Calculated properties

compound  space group  case  theory  remark  result  experiment
Hf2Au8Zn  Immm  (001) surface, 19.0 Å film  HSE06  -  calculated band gap 0.00 eV  -
Mg-Sc-Ti-Co compound MgScTi₄Co₆  I4/mmm, no. 139  -  r2SCAN  -  formation enthalpy -0.36 eV/atom  -
calcium indium sulfide (Ca₂In₂S₅)  P3̄m1, no. 164  -  rVV10  without LO-TO splitting  maximum zone-center phonon frequency (no LO-TO splitting) 392 1/cm  -
silver tin manganese telluride (AgSnMnTe₃)  -  thin film exposing the (001) face, thickness: approx. 9 Å, indexing: ordered cell  HSE06  doubtful  work function 5.02 eV  -
Pd-Au-In compound PdAu₂In  I4̄m2, no. 119  -  HSE06  -  electronic DOS in a window of about ±0.4 eV centered on the Fermi energy 0.276 states/eV per atom  -
Pt2AuTe3  P-3m1  -  PET-MAD-S 1.6 (machine-learned potential)  -  second-order elastic constant C11 98.77 GPa; second-order elastic constant C12 56.40 GPa; second-order elastic constant C13 49.30 GPa; second-order elastic constant C33 70.70 GPa; second-order elastic constant C44 0.29 GPa  -
Cs₂TcBr₄I₂  I4/mmm, no. 139  neutral Tc vacancy defect, 36-atom host supercell  HSEsol  doubtful: the run may have ended in a false, metastable or unconverged electronic or spin state  electronic DOS in a window of about ±0.4 eV centered on the Fermi energy 0.434 states/eV per atom  -
La-Sc-Ni compound La₃ScNi₈  Cm, no. 8  neutral La vacancy defect (next to 4 La and 12 Ni), 36-atom host supercell  r2SCAN  -  electronic DOS in a window of about ±0.4 eV centered on the Fermi energy 0.686 states/eV per atom  -
MgBe2Se3  Cc  (010) surface, 5.8 Å film  TASK  -  EA 2.11 eV  -
Ruddlesden–Popper Ba₃Sn₂O₇  -  Pb incorporated on the Sn sublattice, 1 out of 4  HSE06  -  substitution energy E_sub 2.94 eV  -
HgGeF₆  R3̄, no. 148  Ag incorporated on the Hg sublattice, 1 out of 4  PBEsol+SOC  -  M_tot per cell 0.985 Bohr magnetons; largest local spin magnetic moment μ_spin 0.579 Bohr magnetons; maximum absolute local orbital moment 0.161 Bohr magnetons  -
scandium indium tungsten oxide (ScInW₂O₈)  P3̄m1, no. 164  -  CAM-B3LYP+SOC  -  calculated largest eigenvalue gap in the neighborhood of the Fermi level 8.017 eV; calculated energy separation between the highest filled and lowest empty states 8.017 eV; Hill-averaged shear modulus GH 16.98 GPa; E_Hill 42.93 GPa; second-order elastic constant C11 92.02 GPa; second-order elastic constant C12 43.80 GPa  -
Ca-Pt-Al compound CaPtAl₄  P2₁/m, no. 11  -  SCAN+rVV10  -  electronic DOS in a window of about ±0.4 eV centered on the Fermi energy 0.304 states/eV per atom  -
potassium strontium antimonide (KSrSb)  P6₃/mmc, no. 194  (101̄0) face, 20.0 Å thick layer  SCAN+rVV10  doubtful: it includes the strain energy of another functional's geometry  surface energy γ 0.99 J m⁻²  -
cesium bismuth fluoride (CsBi₂F₇)  Cmmm, no. 65  (100) face, 14.5 Å thick layer  OFR2  -  E_vac − E_VBM 6.36 eV  -
ZnSnAsSb  I2₁2₁2₁, no. 24  Ag incorporated on the Zn sublattice, 1 out of 10  AM05  -  calculated energy separation between the highest filled and lowest empty states 0.000 eV  -
Li₂TlAsS₄  I4̄2m, no. 121  (100) face, 16.5 Å thick layer  HSE06  -  EA 4.00 eV  -
niobium nitride (Nb₃N)  Pnma, no. 62  Zr incorporated on the Nb sublattice (14-fold site), 1 out of 24  N12  doubtful: it includes the strain energy of another functional's geometry  substitution energy E_sub -0.28 eV  -
indium gallium arsenide (In₃Ga₄As₇)  P1, no. 1  neutral Ga-on-In antisite (site 1 of 3), 28-atom host supercell  TPSSh  -  calculated largest eigenvalue gap in the neighborhood of the Fermi level 0.583 eV; calculated energy separation between the highest filled and lowest empty states 0.583 eV  -
CsCl-type PdIn  -  vanadium incorporated on the In sublattice, 1 out of 16  PBEsol+DMFT  -  largest paramagnetic-state d-shell local moment at long times 3.043 Bohr magnetons; maximum short-time (τ = 0) d-shell moment 3.259 Bohr magnetons  -
MnP-type nickel monosilicide  -  (001) face, 11.0 Å thick layer  vdW-DF2  -  work function 4.87 eV  NiSi (Pnma): work function 4.82 eV
PtNi2Cu3  Pm  -  MACE-MPA-0 (machine-learned potential)  -  volume 12.4 Å³/atom  -
Mg-Au-Ga compound Mg₂AuGa₂  C2/m, no. 12  Hg incorporated on the Au sublattice, 1 out of 6  PBEsol  -  substitution energy E_sub 0.90 eV  -
InAlGa₄PAs₅  Cm, no. 8  -  PET-OMat-S (machine-learned potential)  -  Hill-averaged shear modulus GH 36.51 GPa; E_Hill 91.05 GPa; largest normal-mode wavenumber at the simulation cell's Brillouin-zone center 394.7 1/cm; alloy formation enthalpy from the Cm parent compounds InAl₅PAs₅ and InGa₅PAs₅ -1.405 meV per atom; Poisson's ratio from the Hill-averaged bulk and shear moduli 0.247; empirical-model Hv 5.513 GPa  -